{"formula": "gaseous NbF2", "case": "name: niobium difluoride", "xc": "ωB97X-D3(BJ)", "vibrational zero-point energy [eV]": 0.087}
{"formula": "amorphous In-Zn-O with In:Zn = 1:1", "case": "O atom (bonded to 4 In; 3.38 Å from the defect) at an O vacancy holding two H (charge +2; as one H on metal and a hydroxyl; the missing O was bonded to 3 In and 1 Zn; nearest metals Zn at 1.9 Å, In at 2.2 Å, In at 2.2 Å, In at 2.7 Å and Zn at 3.3 Å)", "xc": "HSE06 on r²SCAN geometries", "remark": "such values missed their lab check; a learned potential made the glass; the structure isn't a minimum in HSE06", "C_Q (e²qQ/h) of ¹⁷O [MHz]": -0.91}
{"formula": "electron-induced fragmentation of gas-phase SeI into I⁺, a neutral selenium atom and 2 outgoing electrons", "xc": "r²SCAN-D4//ωB97X-D3(BJ)", "remark": "not checked against measurements", "thermodynamic energy threshold E_thr at 0 K [eV]": 12.53}
{"formula": "4H-carborundum", "sg": "P63mc, hexagonal", "case": "platinum replacing carbon (PtC), 4H stacking, uncharged defect on the k site of the C sublattice, mean over directions", "xc": "HSE06 (partly with r²SCAN force constants) + T-matrix and Boltzmann transport", "remark": "the same calculation in r2SCAN missed its lab check; from a small supercell, whose images affect the defect strongly", "phonon thermal conductivity at 300 K and a defect density of 1 × 10¹⁷ cm⁻³ [W/m·K]": 465, "phonon thermal conductivity at 300 K and a defect density of 1 × 10¹⁸ cm⁻³ [W/m·K]": 426, "k_L (300 K, defect conc. 1e19 cm⁻³) [W/m·K]": 297, "κ_ph (T = 300 K, N_def = 1 × 10²⁰ cm⁻³) [W/m·K]": 116}
{"formula": "a-HfO2-coated a-SiO2", "case": "model's 2 O atoms bonded to two Hf in the amorphous HfO2 in a stack", "xc": "PBEsol on HSE06 geometries", "remark": "atoms' shifts narrowly missed their lab check; one small model of the interface", "mean initial-state ΔBE(O 1s) relative to the a-HfO2 interior average [eV]": -0.42, "lowest initial-state shift ΔE_B of the O 1s level relative to its mean in the interior of the amorphous HfO2 [eV]": -0.62, "max initial-state ΔE_B(O 1s) relative to the average E_B inside the amorphous HfO2 [eV]": -0.21}
{"formula": "amorphous In-Ga-Zn oxide (In:Ga:Zn = 3:1:2)", "case": "O atom (bonded to 1 In and 2 Ga; 3.94 Å from the defect) at interstitial H (charge -1; as H on metal; nearest metals In at 1.7 Å, Ga at 1.9 Å, Zn at 2.9 Å, Ga at 3.0 Å and Ga at 3.2 Å)", "xc": "r2SCAN", "remark": "not checked against measurements; a learned potential made the glass; usually not the lowest form at this charge; without the cell's charged background, about 0.2 eV higher per unit of positive charge; with the core hole its sign may differ", "O 1s binding energy shift without final-state effects, relative to the O average in the defect-free film [eV]": 0.09, "initial-state contribution to the O 1s binding energy shift, referenced to the same atom with no defect present [eV]": -0.46}
{"formula": "c-elemental silicon", "case": "rhenium substitutional (ReSi), charge 0, spin 1/2, about D2d symmetry, nucleus: Si with 4 Si at 2.35 to 2.36 Å, 4.52 Å from the atom with the most spin, mean of 4 alike", "xc": "r²SCAN on HSE06 geometries", "remark": "a mean over unlike nuclei or directions", "local spin population from Voronoi analysis [electrons]": 0.001}
{"formula": "adsorbed atomic Cl on Si-terminated NiSi2(111)", "xc": "rev-vdW-DF2", "remark": "this method missed its lab check on binding energies", "harmonic-oscillator adsorption free energy at 10 Pa, 200 °C [eV]": -2.60, "harmonic-oscillator adsorption free energy at 10 Pa, 300 °C [eV]": -2.40, "harmonic-oscillator adsorption free energy at 10 Pa, 400 °C [eV]": -2.20}
{"formula": "bare a-Al2O3", "case": "HfCl4 adsorbed, A = 1.11 nm² per cell", "xc": "rev-vdW-DF2//r²SCAN+rVV10", "remark": "this method missed its lab check on desorption; one patch of a glass that a learned potential made", "non-dissociative adsorption energy (negative if bound) [eV]": -2.72}
{"formula": "pristine Cu(111)", "case": "Mo atom (in Cl2Mo; bonded to 2 Cl, and to 4 Cu of the surface) of the adsorbed product of the step MoCl3* → MoCl2* + Cl* (earlier: MoCl5 dissociates at its bond to Cl, then the fragment gives Cl to the face), adsorbate coverage of 1.14 per nm²", "xc": "r²SCAN+rVV10", "remark": "the product may have lower forms", "molybdenum–chlorine bond length [Å]": 2.36, "length of the shortest bond from molybdenum to surface copper [Å]": 2.48, "Mo-Cu bond length to surface (max) [Å]": 2.91, "height h above the top non-H atom of the adsorbate-free slab [Å]": 2.0}
{"formula": "gaseous Cu(OAc)2⁺", "case": "singlet, cation of: bis(acetato)copper", "xc": "PBE0-D3(BJ)//ωB97X-D3(BJ)", "electronic energy difference (triplet minus singlet) [eV]": 0.77}
{"formula": "gas-phase reaction BCl2(OtBu) → BCl(OtBu) + Cl", "xc": "PBE0-D3(BJ)", "interatomic distance from boron to the chlorine atom of the leaving ligand in the reactant [Å]": 1.768, "sum of Wiberg-Mayer bond orders to the leaving ligand": 1.11, "relaxed force constant of the bond that breaks [N/m]": 314, "Bader charge of the leaving ligand in the reactant [e]": -0.71, "electronic dissociation energy with fragments kept at their geometries in the reactant [kJ mol⁻¹]": 500}
{"formula": "monoclinic hafnium dioxide", "case": "vacant hafnium site (VHf), charge -1, spin 1/2, about C1 symmetry, nucleus: Hf with 7 O at 1.91 to 2.73 Å, 2.73 Å from the atom with the most spin", "xc": "HSE06", "remark": "the state is in doubt", "local spin population from Voronoi analysis [electrons]": -0.004, "integrated d spin density inside the atomic PAW sphere [electrons]": -0.003}
{"formula": "C2/m β-Ga2O3 with 8.33% Al-for-Ga substitution (3.2×10²¹ dopants per cm³)", "case": "periodically repeated neutral dopants, site with 6 O neighbors and point symmetry m, r2SCAN lattice constants of the pristine host, no SOC", "xc": "LAK on r²SCAN geometries", "remark": "not checked against measurements; another form is close in energy, and other methods may prefer it", "folding-corrected conduction band slope dE/dk relative to the undoped band's, at the energy one electron per dopant would fill up to": 0.98, "Bloch character of the unfolded conduction band at the filling level for one electron per dopant atom [%]": 98, "Al character of the conduction band at the Fermi level corresponding to one electron per dopant [%]": 1.1, "site-projected conduction-band weight (replaced atom, before doping, at the level reached with one electron per dopant) [%]": 4.0}
{"formula": "CoSi", "sg": "P213", "case": "F migration by the interstitial mechanism", "xc": "r²SCAN+rVV10 on rescaled r²SCAN geometries", "remark": "not checked against measurements", "migration energy for three-dimensional diffusion excluding zero-point energy [eV]": 0.64, "3D diffusion barrier with r2SCAN zero-point correction [eV]": 0.61}
{"formula": "bare Ru(0001)", "case": "reaction [C6H17N2Si]* + RuCpEt(CO)2 → [C6H17N2Si]Ru(C5H5)Et(CO)* + CO (RuCpEt(CO)2 = dicarbonyl(cyclopentadienyl)(ethyl)ruthenium) at a full inhibitor layer of bis(dimethylamino)dimethylsilane (bound by SiMe2(NMe2)2 → SiC6H17N2* + ½ H2; 1.9 per nm²), 1.57 nm² cell", "xc": "optB88-vdW//r²SCAN+rVV10", "remark": "not checked against measurements; an unconfirmed saddle", "TS energy relative to separated reactants [eV]": 1.55, "activation energy from the adsorbed state [eV]": 2.32}
{"formula": "Mo interstitial in a-SiBCN with 8% H", "case": "Fermi level in the centre of the gap", "xc": "DD-PBE0 on r²SCAN geometries", "remark": "not checked against measurements; the glass is a bond-switching model; no lower charge was tried; the guest binds to a flaw of the glass in some cells", "preferred charge state [e]": 0.00}
{"formula": "wurtzite gallium(III) nitride", "case": "germanium replacing nitrogen (GeN), charge +2, spin 3/2, about C3v symmetry, nucleus: Ge with 4 Ga at 2.39 to 2.41 Å, part of the defect and with the most spin", "xc": "DD-PBE0 on HSE06 geometries", "remark": "the isotropic part lacks core polarization", "isotropic hyperfine coupling A_iso of the ⁷³Ge nucleus [MHz]": 19.0, "⁷³Ge dipolar hyperfine constant T (A∥ = a_iso + 2T) [MHz]": -0.15}
{"formula": "NiAl", "sg": "Pm-3m", "case": "step along [011] on the Al-ended (100) surface, unreconstructed, one layer high, from the vicinal (2 -1 1) surface with terraces 4.0 Å wide, third lowest-energy edge termination in PBEsol at midway chemical potentials, whose least coordinated atom is Al with 4 neighbours, with 1 more Al atom per period than the crystal and its terraces would have", "xc": "r²SCAN+rVV10 on rescaled PBEsol geometries", "remark": "this method missed its lab check", "formation energy per step period at the center of the chemical potential range bounded by the pure elements [meV]": 1444, "step formation energy β per unit length (chemical potentials halfway between the elemental limits) [meV/Å]": 357.4, "ledge energy per edge period in equilibrium with a pure nickel reservoir [meV]": 2133, "ledge energy per edge period in equilibrium with a pure aluminum reservoir [meV]": 755}
{"formula": "atomic H on CH-precovered Rh(111) (4.0 CH/nm²)", "case": "in-plane cell area 1.01 nm²", "xc": "rev-vdW-DF2", "q_ads (Bader) [e]": -0.15, "adsorption-induced work function shift Δφ [eV]": 0.00, "upper end of the adsorbate's harmonic vibrational spectrum [cm-1]": 1154}
{"formula": "gaseous BCl2(O2CH)⁺", "case": "doublet, cation of: dichloro(formato)borane", "xc": "ωB97X-D3(BJ)", "Hirshfeld charge q(B) [e]": 0.29, "lowest Cl Hirshfeld atomic charge [e]": 0.10, "most positive chlorine Hirshfeld atomic charge [e]": 0.26, "Hirshfeld charge on the formato ligand [e]": 0.34, "Hirshfeld N_α − N_β for the B atom": 0.01, "lowest Hirshfeld spin population (N_α − N_β) on one Cl atom": 0.01}
{"formula": "reaction of H2O2 with Te(GeH3)(GeH2OH) in water to give H2O and Te(GeH3)(OGeH2OH)", "case": "solutes in molecular (undissociated) form, 1 M in pure water, implicit solvation only", "xc": "LC-ωPBE-D3(BJ)/SMD//B3LYP-D4", "remark": "checked against only a few measurements", "Gibbs free energy of reaction at 25 °C [kJ mol⁻¹]": -231.7}
{"formula": "nickel monosilicide", "sg": "Pnma, orthorhombic", "case": "unsupported (010) film with a thickness of 1.84 nm, made, 11 layers of atoms, upper face decorated with ordered hydrogen adatoms (3.5 nm⁻²), J ∥ [001], T = 300 K", "xc": "r2SCAN", "remark": "not checked against measurements", "ballistic conductance per unit width [G₀/nm]": 8.28, "ballistic conductance per unit area [×10¹⁵ S/m²]": 0.350, "per-area ballistic conductance ratio (G/A)/(G/A)_bulk": 0.696, "electrical conductivity normalized to the bulk value for the same constant relaxation time": 0.403, "ballistic conductance ratio G/G_clean (same crystallographic direction)": 0.795}
{"formula": "vapor-phase conversion of HfF4 and AlI3 into HfF3I and AlFI2 by exchange of ligands", "xc": "PBE0-D3(BJ)//ωB97X-D3(BJ)", "remark": "not checked against measurements", "ΔH_r(T = 298 K) [kJ mol⁻¹]": 9.4}
{"formula": "gold", "sg": "Fm-3m, cubic", "case": "cleavage along a (111) plane doped with In at Au sites, In areal density 3.39 nm⁻², i.e. 1 per 4 in-plane primitive cells, uncharged cell, interlayer spacing 2.38 Å at the cut", "xc": "PBEsol on rescaled r²SCAN geometries", "remark": "not checked against measurements", "relaxed W_sep (total for the two surfaces) [J/m^2]": 1.69}
{"formula": "ZrO2(-111) (monoclinic, clean surface)", "case": "Zr atom (in C6H18N3Zr; bonded to 3 N, and to 3 O of the surface) of reacted Zr(NMe2)4 (split into C6H18N3Zr (on O and Zr) and C2H6N (on Zr)), adsorbate coverage of 0.75 per nm²", "xc": "r²SCAN+rVV10", "remark": "other products may be lower", "shortest Zr–N bond length [Å]": 2.06, "largest bond length d(Zr–N) [Å]": 2.24, "length of the shortest bond from zirconium to surface oxygen [Å]": 2.01, "Zr-O bond length to surface (max) [Å]": 2.38, "height h above the top non-H atom of the adsorbate-free slab [Å]": 1.1}
{"formula": "cleavage of the GaH–F bond in gas-phase GaHF", "xc": "PBE0-D3(BJ)//ωB97X-D3(BJ)", "remark": "not checked against measurements", "BDE at 0 K [eV]": 4.00}
{"formula": "reaction Al(N(CH3)2)(CH3)* → Al(N(CH3)2)* + CH3* on Mo(110)", "xc": "r²SCAN+rVV10//rev-vdW-DF2", "remark": "the same calculation in rev-vdW-DF2 missed its lab check", "energy barrier for the surface reaction from the adsorbed initial state [eV]": 0.55}
{"formula": "(La, Al) co-substituted perovskite SrTiO3 (1 La on Sr sites and 1 Al on Ti sites per 4 formula units)", "case": "stress-free P2 structure, lowest-energy arrangement identified", "xc": "r²SCAN+rVV10", "remark": "not checked against measurements", "avg. bond distance for Al [Å]": 1.917, "shortest bond distance involving aluminum [Å]": 1.908, "Al effective coordination number": 6, "largest aluminum shift from the ideal position [Å]": 0.00, "largest oxygen shift from the ideal position [Å]": 0.32}
{"formula": "aqueous cleavage of the Si-O bond of Si(OSi(OH)3)F2-OSi(OH)3 (a cluster model of SiO2) by F⁻", "case": "3 added explicit waters, c(etchant) = 1 mol/L, along the associative path", "xc": "ωB97M-V/C-PCM//B3LYP-D4", "remark": "this method missed its lab check", "ΔG(INT3, adduct) vs. separated reactants at 25 °C [kJ mol⁻¹]": 28.1, "Gibbs free energy change from the separated reactants to the fourth intermediate (an adduct) at 25 °C [kJ mol⁻¹]": 13.8, "Gibbs free energy of the fifth intermediate (adduct) relative to the separated reactants at 25 °C [kJ mol⁻¹]": 15.6, "ΔG_PC relative to isolated reactants (T = 25 °C) [kJ mol⁻¹]": -16.2}
{"formula": "single interstitial Al atom in a-WO3", "case": "charge q = +3, E_F − E_VBM = E_g/2, mean of the per-cell minimum-energy sites", "xc": "HSE06 on r²SCAN geometries", "remark": "not checked against measurements; a learned potential made the glass", "solution energy relative to an isolated Al atom [eV]": -12.60}
{"formula": "wurtzite Ga0.75Sc0.25N alloyed with La at 8.33% of the cation sites", "case": "fully relaxed, single Ga32Sc12La4N48 SQS, single domain", "xc": "r2SCAN", "remark": "not checked against measurements", "piezoelectric tensor element e33 [C/m2]": 1.76, "piezoelectric tensor element e31 [C/m2]": -0.50, "piezoelectric tensor element e15 [C/m2]": -0.36, "effective piezoelectric stress coefficient e31,f of a clamped film [C/m2]": -1.36}